DFT results

formula; space group; case; functional; result
orthorhombic TiSnS₄ (titanium tin sulfide); No. 74; (1,1) superlattice; r2SCAN; formation energy from the elements -0.94 eV atom⁻¹
L10 VIr; -; -; PBEsol; near-Fermi-level density of states (DOS, window half-width ≈ 0.4 eV) 1.074 states/eV per atom
chalcopyrite CdSiAs2; I-42d; -; r2SCAN; V/N 24.0 A^3/atom
Sb2SSe2; -; sheet, two layers, parallel, Se over Se; r2SCAN+D3(BJ); ionization energy 5.41 eV